First-principles data

Calculations on the band of the antisymmetric Pt-O stretch of O bonded to three Pt (2 modes per cell) at the reacting site after the step RuO4 → RuO3* + O* on clean (111) surface of platinum (supercell cross-section 1.1 nm²) with r²SCAN+rVV10 (remark: such values missed their lab check in r2SCAN+rVV10; the product may have lower forms) yield a harmonic wavenumber of the band's lowest mode of 402 cm-1 and a harmonic wavenumber of the band's highest mode of 413 cm-1.
Calculations on an N atom (in H3N2; bonded to H and N, and to Zn of the surface) of the adsorbed product of the step N2H4 → NHNH2* + H* (N2H4 dissociates at a bond to H) on pristine (10-10)-oriented slab of wurtzite-phase ZnO (at a coverage of 0.75/nm²) with r²SCAN on r²SCAN+rVV10 geometries (remark: the product may have lower forms) yield a Bader charge of N (ground state) of -0.87 e, a Bader charge of N (with the core hole, counting its charge) of -0.81 e and an adsorbate's gain of Bader electrons with the core hole (which overstates the charge transfer) of 0.33.
With rev-vdW-DF2, we obtain for Ir(CH₂CHCH₂)(CO)₃* → Ir(CH₂CHCH)(CO)₃* + H* on Ir(111) precovered with 5.6 CO/nm² (cell cross-section 1.61 nm^2) (remark: this method missed its lab check on clean surfaces' barriers; a bond is so stretched that an adsorbate may be little more than its pieces; a ligand is bound by another atom than usual; an adsorbed state may be short-lived; the barrier may be far too high, as the path may not begin at the reactant's lowest pose) an activation barrier from the adsorbed reactant of 0.87 eV.
Calculations on an O dangling bond (backed by two Hf) with Cl in place of the O near the interface of amorphous HfO2 on monolayer WS2 (1.2 Å from interface 1 on the amorphous HfO₂ side) with HISS (remark: one site in one model; not checked against measurements) yield a passivation reaction energy (negative if exothermic) exchanging atoms with Cl2 molecules and O2 molecules (Fermi level at mid-gap of monolayer WS2) of 0.42 eV.
Calculations on a Zn atom (bonded to 4 O; to 5 O without the defect; 3.95 Å from the defect) at an O vacancy holding two H (charge +2; as one H on metal and a hydroxyl; the missing O was bonded to 2 Ga and 1 Zn; nearest metals Ga at 1.7 Å, Zn at 2.0 Å, Ga at 2.9 Å, Zn at 3.0 Å and Ga at 3.3 Å) in amorphous oxide of Ga and Zn in the atomic ratio 1:5 with r²SCAN (remark: not checked against measurements; a learned potential made the glass; without the cell's charged background, about 0.2 eV higher per unit of positive charge; with the core hole its sign may differ) yield an initial-state Zn 1s binding-energy shift (relative to its element's mean in the defect-free film) of 0.00 eV and an initial-state Zn 1s binding-energy shift (relative to the same atom without the defect) of 0.12 eV.
Calculations on the N-N pair (interstitial N) in Mo in Im-3m (108-site supercell, 2.83 Å apart, sharing 2 host neighbours, each N beside 6 Mo) with r²SCAN (remark: not checked against measurements; the interaction reaches far, so further shells and periodic images may matter) yield a binding energy (positive if they attract) of 0.341 eV.
Calculations on Sc on Hf's site next to Ta on Hf's site in HfZrO4 in Pc (polar orthorhombic phase, Hf and Zr in alternate (001) planes, charge +1, spin 1/2, about C1 symmetry, nucleus: Sc with 7 O at 2.11 to 2.42 Å, part of the defect, 2.16 Å from the atom with the most spin) with r²SCAN on HSE06 geometries yield a net spin on the atom (in its Voronoi cell) of -0.012 electrons.
With RPBE//rev-vdW-DF2, we obtain for the reaction Co(EtCp)2(g) + 5/3 (CH3)2NNH2(g) → Co(s) + 7 C2H4(g) + 10/3 HCN(g) (remark: this method missed its lab check, putting depositions too far uphill) an electronic reaction energy of 4.57 eV, a reaction free energy with each gas at 1 bar (200 °C) of -2.25 eV, a reaction free energy with each gas at 1 bar (300 °C) of -3.51 eV and a reaction free energy with each gas at 1 bar (400 °C) of -4.76 eV.
Calculations on Ru(CH₂CHCHCH₂)(CO)₃* → Ru(CH₂CHCHCH₂)(CO)₂* + CO* on NH/Ru(0001) (NH precoverage = 7.5 nm⁻²) (cell cross-section 1.59 nm^2) with r²SCAN+rVV10//rev-vdW-DF2 (remark: the same calculation in rev-vdW-DF2 missed its lab check on clean surfaces' barriers; a ligand is bound by another atom than usual; the layer has a lower arrangement that the search missed) yield an activation barrier from the adsorbed reactant of 0.14 eV.
Calculations on an O atom (neighbours Ga at 1.87 Å (which has 4 O), Zn at 1.95 Å (4 O), Zn at 2.24 Å (5 O), In at 2.26 Å (6 O); 2.58 Å from the defect) at an O vacancy (charge +2; the missing O was bonded to 1 In, 1 Ga and 2 Zn; nearest metals Zn at 2.2 Å, Zn at 2.4 Å, Ga at 2.5 Å, In at 2.6 Å and Ga at 3.5 Å) in non-crystalline InGaZnO₄ with HSE06 ΔSCF on r²SCAN geometries (remark: not checked against measurements; a learned potential made the glass; without the cell's charged background, about 0.2 eV higher per unit of positive charge) yield a core-level O 1s binding-energy shift (relative to its element's mean in the defect-free film) of 0.48 eV.
With PBEsol ΔSCF on r²SCAN+rVV10 geometries, we obtain for a C atom (bonded to H and 2 C; one of 5 alike) of intact adsorbed aniline on hydroxylated (0001) surface of α-Al₂O₃ with OH coverages of 5.1 nm⁻² (terminal) and 5.1 nm⁻² (bridging) (at a coverage of 0.73/nm²) (remark: not checked against measurements; at best metastable, as a reacted form is lower; a bond of the surface opens) a core-level C 1s binding-energy shift (relative to C bonded to H and 2 C in gaseous aniline, a mean over 5 such atoms) of 1.21 eV.
With r²SCAN-D4/SMD//B3LYP-D4, we obtain for the aqueous cleavage of the W-O bond of WO₂(OH)-OWO₂OH (a cluster model of WO₃) by oxalic acid (explicit solvation by 3 further H2O, 1 mol dm⁻³ etchant, mechanism in which the metal first coordinates the new ligand) (remark: this method missed its lab check; no saddle was found, so a constrained structure stands in for it; includes the metal's uptake of water; the metal may hold too few waters; forms with a further bridge, which can be much lower, were left out) a Gibbs energy of the second transition state relative to the separated reactants (W-O forms, 25 °C) of -15.0 kJ/mol.
Calculations on an O atom (bonded to 2 In and 2 Ga; 3.81 Å from the defect) at interstitial H (charge +1; as a hydroxyl; nearest metals In at 2.6 Å, Ga at 2.7 Å, In at 2.7 Å, In at 2.8 Å and In at 2.8 Å) in amorphous phase of In-Ga-Zn-O with 3:1:1 cation stoichiometry with LAK on r²SCAN geometries (remark: such values missed their lab check; a learned potential made the glass; the sign means little, as η is near 1) yield a quadrupole coupling C_Q of ¹⁷O of 2.00 MHz.
With GGA-PBEsol, we obtain for perovskite SrTiO₃:Nd,Al (4 Nd_Sr + 4 Al_Ti per 8 f.u.) (SQS (one configuration), zero-stress relaxation, monoclinic Cc, pseudocubic a ≤ b ≤ c, single domain at 0 K, constant strain (clamped)) (remark: the same calculation in r2SCAN+rVV10 missed its lab check; omits the quantum motion that keeps real SrTiO3 non-polar) a permittivity between fields of ±1 MV/cm (along a) of 44.8, a polarization induced by 1 MV/cm (along a, in the stiffer sense) of 3.87 μC/cm², an energy density stored at 1 MV/cm (along a, in the stiffer sense) of 1.91 J/cm³, a polarization induced by 1 MV/cm (along a, in the softer sense) of 3.89 μC/cm² and an energy density stored at 1 MV/cm (along a, in the softer sense) of 1.92 J/cm³.
With r²SCAN with half a core hole, we obtain for an O atom (neighbours Ga at 1.87 Å (which has 4 O), Ga at 1.99 Å (5 O), In at 2.06 Å (4 O); 3.91 Å from the defect) at an O vacancy (charge 0; the missing O was bonded to 3 Ga; nearest metals Ga at 1.4 Å, Ga at 1.9 Å, Ga at 2.3 Å, In at 3.4 Å and Ga at 3.7 Å) in amorphous oxide of In and Ga in the atomic ratio 1:1 (spectral broadening 1 eV, measured ZnO peak used as the energy calibration standard) (remark: such values missed their lab check; a learned potential made the glass) an onset of the O K-edge absorption (where the cross-section reaches 0.25 Mb) of 531.89 eV, a centroid of the O K-edge absorption (over 528 to 548 eV) of 539.24 eV, a peak energy of the O K-edge absorption (1st of 5 peaks) of 534.5 eV, a peak energy of the O K-edge absorption (2nd of 5 peaks) of 536.0 eV, a peak energy of the O K-edge absorption (3rd of 5 peaks) of 537.8 eV and a peak energy of the O K-edge absorption (4th of 5 peaks) of 540.6 eV.
With HSE, we obtain for Cr substituting for Zr in monoclinic ZrO₂ (charge -2, spin 2, about C1 symmetry, nucleus: O with 3 Zr at 2.07 to 2.16 Å, 2.78 Å from the atom with the most spin) an isotropic ¹⁷O hyperfine coupling a of -4.35 MHz, an axial ¹⁷O hyperfine coupling b (A∥ = a + 2b) of -0.72 MHz, a quadrupole coupling eQVzz/h of ¹⁷O of -0.66 MHz, a field-gradient asymmetry η of 0.68, a net spin on the atom (in its Voronoi cell) of 0.021 electrons and a net s spin on the atom (in its PAW sphere) of 0.002 electrons.
Calculations on H₂* on CsCl-structured RuSi(110), Ru/Si-terminated, precovered with 14.4 Si nm⁻² (cell cross-section 0.97 nm^2) with RPBE//rev-vdW-DF2 (remark: the same calculation in rev-vdW-DF2 missed its lab check on clean surfaces) yield an adsorption energy (negative if bound) of 0.01 eV.
With HSE, we obtain for V_Si near the interface in SiO₂/4H-SiC model 3, with SiO₂ on both polar faces (5.8 Å from interface 1 toward the 4H-SiC bulk, Si face (0001) of 4H-SiC in contact with SiO₂, C-coordinated site, CN = 4) (remark: one site in one model; this method missed its lab check) a transition level above valence band of amorphous SiO2 (-2/-3) of 5.35 eV and a transition level below conduction band of amorphous SiO2 (-2/-3) of 2.12 eV.
Calculations on Hf₀.₅Zr₀.₅O₂, tetragonal, S.G. P42/nmc, N on 3.12% of anion sites, compensating O vacancies on 1.56% of O sites (epitaxial constraint: polar phase (001), biaxial strain 0%, orientation of lowest energy for this phase, 1 SQS, Hf₁₆Zr₁₆O₆₁N₂) with r²SCAN+rVV10 (remark: this method missed its lab check) yield an energy relative to the polar Pca21 film of 35.0 meV per formula unit.
With GGA-PBEsol, we obtain for the band of the skeletal bend at C bonded to three C and Hf (mixed with the C-C stretch of CH3 bonded to C; the higher in wavenumber of 2 such; 2 modes per cell) at the reacting site after the step O-H* + Hf(MeCp)2Me(OMe) → O-Hf(MeCp)Me(OMe)* + MeCpH on α-cristobalite SiO2(101) with 4.9 single silanols per nm² (1.6 nm² cell) (remark: not checked against measurements; the product may have lower forms; rough, from few k-points) an infrared intensity (per cell, summed over both in-plane directions) of 3.1 km/mol.
Calculations on the C-C pair (C(P)–C(P)) in zincblende InP in F-43m (charge +1, spin 1/2, about Cs symmetry, nucleus: P with 4 In at 2.54 to 2.61 Å, 4.88 Å from the atom with the most spin, mean of 2 alike) with r²SCAN on HSE06 geometries (remark: this charge is never the stable one) yield a net spin on the atom (in its Voronoi cell) of 0.033 electrons.
With r²SCAN, we obtain for Mo substituting for Al in ordered In₀.₅Al₀.₅P in P-4m2 a distance from the Mo atom to its nearest neighbour, P (charge +1) of 2.39 Å, a displacement of the Mo atom from the lattice site (charge +1) of 0.01 Å, a distance from the Mo atom to its nearest neighbour, P (charge -1) of 2.36 Å and a displacement of the Mo atom from the lattice site (charge -1) of 0.01 Å.
With r²SCAN+rVV10, we obtain for perovskite SrHfO₃:Sn (6 Sn_Hf per 8 f.u.) (one quasi-random atomic arrangement, vanishing stress tensor, symmetry P-1, pseudo-cubic axes a, b, c from shortest to longest) (remark: this method missed its lab check) a soft-mode frequency along a of 145 cm-1, a soft-mode frequency along b of 272 cm-1, a soft-mode frequency along c of 272 cm-1, a soft-mode share of the ionic permittivity along a of 0.27, a soft-mode share of the ionic permittivity along b of 0.15 and a soft-mode share of the ionic permittivity along c of 0.19.
With LDA, we obtain for layered hexagonal (held flat) AlN with B on 4.17% of the cation sites and Lu on 4.17% of the cation sites (stress-free, one quasi-random Al44B2Lu2N48 cell) (remark: not checked against measurements) a lattice constant a of 3.264 Å and a lattice constant c of 4.187 Å.
Calculations on Zn on C's site in C in Fd-3m (net spin 2 μB at charge 0 and 1 μB at charge -1) with DD-r²SCAN (remark: the spin is unsure; such values missed their lab check) yield a relaxation energy (charge 0, from the geometry of charge -1) of 0.17 eV, a Huang Rhys factor (charge 0, from the geometry of charge -1) of 2.6, an effective phonon energy (charge 0, along the 0/-1 configuration coordinate) of 66 meV, a relaxation energy (charge -1, from the geometry of charge 0) of 0.17 eV, a Huang Rhys factor (charge -1, from the geometry of charge 0) of 2.5 and an effective phonon energy (charge -1, along the 0/-1 configuration coordinate) of 69 meV.
With RPBE on r²SCAN geometries, we obtain for Os in solid solution in ZrN in Fm-3m (chemical-potential range limited by precipitation of the pure elements or by vacancies forming spontaneously, without other compounds as competing phases) (remark: the same calculation in r2SCAN missed its lab check) an equilibrium activation energy of diffusion by N vacancies, from its most stable site (Zr-rich) of 2.89 eV and an equilibrium activation energy of diffusion by N vacancies, from its most stable site (N-rich) of 8.00 eV.
Calculations on SiH₂I₂* dissociation into SiHI₂* and H* on Si-terminated NbSi₂(10-12) with 9.1 preadsorbed Cl atoms per nm² (cell cross-section 1.53 nm^2) with harmonic transition-state theory on rev-vdW-DF2 (remark: this method missed its lab check on clean surfaces' barriers; the layer has a lower arrangement that the search missed; the surface itself rearranges; counts from the reactant's rearranged layer; the top may be too high, as its layer is in a higher form than the reactant's; the search may have missed a lower arrangement of the layer; may include a further rebuilding of the surface) yield a log10 of the reaction probability per collision from the gas (300 °C, if the layer doesn't block it) of -16.6.
Calculations on a •N≡Ga3 dangling bond with an added F, near the interface of SiO₂ on polar-face Al₀.₂₅Ga₀.₇₅N (N-face Al₀.₂₅Ga₀.₇₅N(000-1)/SiO₂, interface no. 2, 1.1 Å on the Al₀.₂₅Ga₀.₇₅N side) with HSE (remark: one site in one model) yield a net spin moment (charge state +1) of 1 μB, a length of the F atom's shortest bond, to N (charge state +1) of 1.434 Å, an intrinsic atomic orbital (IAO) charge of the F atom (charge state +1) of -0.18 e and a largest Hirshfeld spin of one atom, on O (charge state +1) of 0.77 μB.
Calculations on an O atom (neighbours Zn at 2.02 Å (which has 5 O), Ga at 2.07 Å (5 O), In at 2.15 Å (5 O), In at 2.25 Å (6 O)) in amorphous In-Ga-Zn oxide (In:Ga:Zn = 2:1:3) (defect-free, quenched sample 2, 1 eV broadening, energy scale calibrated to ZnO's measured peak) with LAK with a full core hole on r²SCAN geometries (remark: such values missed their lab check; a learned potential made the glass) yield an onset of the O K-edge absorption (where the cross-section reaches 0.25 Mb) of 531.74 eV, a centroid of the O K-edge absorption (over 528 to 548 eV) of 538.32 eV, a peak energy of the O K-edge absorption (1st of 3 peaks) of 534.5 eV, a peak energy of the O K-edge absorption (2nd of 3 peaks) of 537.9 eV and a peak energy of the O K-edge absorption (3rd of 3 peaks) of 541.3 eV.
Calculations on the H interstitial near the interfaces of a HfO₂/SiO₂/Si(110) gate stack (1.8 Å into the amorphous SiO2 from interface 1, the upper (110) face of Si against SiO2, bonded to 1 O at charge +1, bonded to 1 Hf + 1 Si at charge -1) with HSE (remark: one site in one model; its depth differs with its charge; this method missed its lab check; includes rebonding) yield a mass-weighted displacement ΔQ between the charge states (+1/-1) of 7.9 amu^½ Å.
Calculations on the B-Ge pair (B(Al)–Ge(Al)) in wurtzite AlN (charge -1, atom: B with 3 N at 1.39 to 1.57 Å, part of the defect) with PBEsol ΔSCF on r²SCAN geometries (remark: such values missed their lab check, which had only other elements) yield a core-level B 1s binding-energy shift (relative to B on Al's site at charge 0) of -2.06 eV.
With harmonic transition-state theory on RPBE//rev-vdW-DF2, we obtain for the elementary step H₂* → 2 H* on the Si-terminated (111) surface of NiSi₂ bearing 15.6 preadsorbed Si per nm² (cell cross-section 1.15 nm^2) a log10 of the forward rate constant in s⁻¹ (200 °C) of -2.0, a log10 of the forward rate constant in s⁻¹ (300 °C) of -0.2, a log10 of the forward rate constant in s⁻¹ (400 °C) of 1.2, a log10 of the backward rate constant in s⁻¹ (300 °C, per site at unit coverages) of 2.8 and a log10 of the reaction probability per collision from the gas (300 °C) of -11.6.